formula  system  method  remark  energy of adsorption before the reaction step (negative if bound) [eV]  ΔE_rxn (separated reactants → product) [eV]
Si(111) with every top Si atom bearing a single Cl  etch step Cl2(g) → Cl (held as an anion, near the surface but with no covalent bond to it) + Cl (on its neighbour Si and a further Si), with the surface's Si-Si parted (the first reaction of Cl2 near the Si-Si back bond of (*Si)3SiCl), surface area of 1.15 nm² per cell  r²SCAN+rVV10  not checked against measurements  -0.15  1.25